First-principles data

amorphous Al2O3 film surface with an areal OH density of 7.2/nm², reaction Mo(cht)(CO)3 → Mo(cht)(CO)2* + CO (Mo(cht)(CO)3 = tricarbonyl(cycloheptatriene)molybdenum) at a full inhibitor layer of (dimethylamino)trimethylsilane (bound by SiMe3(NMe2) + H* → SiC3H9* + C2H7N; 2.7 per nm²), supercell area of 1.11 nm² / optB88-vdW//r2SCAN+rVV10 (remark: not checked against measurements; a spectator ligand has slipped on or left its metal; one patch of a glass that a learned potential made; the slab has a lower form) / ETS − E(separated reactants): 1.32 eV / surface reaction barrier starting from the adsorbed state: 2.34 eV / transition-state energy difference between the inhibited and uninhibited surfaces (inhibited − uninhibited, each at its best site): 1.17 eV / energy of the adsorbed products relative to the separated reactants: 1.01 eV / reaction energy to the fully separated products, referenced to the separated reactants: 1.03 eV
amorphous SiO2 with 4.1 OH per nm², reaction [C2H3O2]* + HfCl4 → Cl* + [C2H3O2]HfCl3 at a full inhibitor layer of acetic acid (bound by AcOH + OH* → C2H3O2* + H2O; 3.4 per nm²), 1.45 nm² cell / r2SCAN+rVV10 (remark: not checked against measurements; an unconfirmed saddle; one patch of a glass that a learned potential made; the slab has a lower form) / ETS − E(separated reactants): -0.16 eV / surface reaction barrier starting from the adsorbed state: 1.20 eV
a-SiCN:H with 39 at.% H (modeled as Si36N22C28H54), reaction Si-H + HF → Si-F + H2 of one molecule with one Si-H bond, cleavage of one typical 1.47 Å bond between the attacked Si (bonded to 1 H, 3 N) and H (bonded to 1 Si) / r2SCAN+rVV10 (remark: barely checked against measurements; the glass is a bond-switching model; probably about 0.2 eV too low, to judge by coupled cluster on molecules) / transition-state energy relative to the gas-phase molecule and pristine glass: 1.11 eV / E_act with respect to the molecule's most favorable state next to the bond: 1.60 eV
amorphous WO3 with 4.1 OH per nm² (a model of tungsten's native oxide), reaction O-H* + Ru(tmm)(CO)3 → O-Ru(CO)3(tmm·H)* (Ru(tmm)(CO)3 = tricarbonyl(trimethylenemethane)ruthenium) at a full inhibitor layer of (dimethylamino)trimethylsilane (bound by SiMe3(NMe2) + H* → SiC3H9* + C2H7N; 2.7 per nm²), 1.46 nm² cell / r2SCAN+rVV10 (remark: not checked against measurements; a higher saddle may lie on the way; one patch of a glass that a learned potential made) / ETS − E(separated reactants): 2.42 eV / surface reaction barrier starting from the adsorbed state: 2.89 eV / transition-state energy difference between the inhibited and uninhibited surfaces (inhibited − uninhibited, each at its best site): 2.20 eV
bare Ru(0001) surface, reaction Ru(tmm)(CO)3 → Ru(tmm)(CO)2* + CO* (Ru(tmm)(CO)3 = tricarbonyl(trimethylenemethane)ruthenium) at a full inhibitor layer of benzotriazole (bound by benzotriazole → C6H5N3*; 1.9 per nm²), supercell area of 1.57 nm² / optB88-vdW//r2SCAN+rVV10 (remark: not checked against measurements; from a constrained structure, not a true saddle; the inhibitors move aside, over an unknown barrier) / ETS − E(separated reactants): -1.88 eV / transition-state energy difference between the inhibited and uninhibited surfaces (inhibited − uninhibited, each at its best site): 1.27 eV
amorphous HfO2 film surface with an areal OH density of 6.7/nm², reaction O-H* + HfI4 → O-HfI3* + HI at a full inhibitor layer of ethanol (bound by EtOH + OH* → C2H5O* + H2O; 5.9 per nm²), supercell area of 1.19 nm² / ωB97M-V//r2SCAN+rVV10 (remark: not checked against measurements; a lower path may exist; an unconfirmed saddle; one patch of a glass that a learned potential made) / ETS − E(separated reactants): -0.47 eV / surface reaction barrier starting from the adsorbed state: 0.41 eV / transition-state energy difference between the inhibited and uninhibited surfaces (inhibited − uninhibited, each at its best site): 1.79 eV
bare W(110) surface, reaction [C2H3O2]* + HfCl4 → Cl* + [C2H3O2]HfCl3* at a full inhibitor layer of acetic acid (bound by AcOH → C2H3O2* + ½ H2; 7.4 per nm²), less one molecule per cell,, supercell area of 1.48 nm² / rev-vdW-DF2//r2SCAN+rVV10 (remark: not checked against measurements) / ETS − E(separated reactants): 1.03 eV / surface reaction barrier starting from the adsorbed state: 1.35 eV / energy of the adsorbed products relative to the separated reactants: 0.77 eV
CH2-bridged OSG (SiCOH) with CH2 at 25% of the bridging sites (modeled as Si32C16O48H32), reaction Si-O + HCl → Si-Cl + H-O of one molecule with one Si-O bond, arithmetic mean across 3 typical bonds / r2SCAN+rVV10 (remark: barely checked against measurements; the glass is a bond-switching model; probably about 0.2 eV too low, to judge by coupled cluster on molecules; at some sites the attacked bond doesn't fully break; a higher saddle may lie on the way; at some sites a higher saddle may lie on the way) / transition-state energy relative to the gas-phase molecule and pristine glass: 1.58 eV / E_act with respect to the molecule's most favorable state next to the bond: 1.89 eV